DFT (PBE) run on K4ZnCSe (R3m), (11-20) surface, 11.1 Å film (remark: doubtful) finished: near-Fermi-level density of states (DOS, window half-width ≈ 0.2 eV) = 0.230 states/eV per atom
DFT (PBEsol) run on TaNb2C3 (001) (No. 139), 6.7 Å film finished: near-Fermi-level density of states (DOS, window half-width ≈ 0.2 eV) = 0.381 states/eV per atom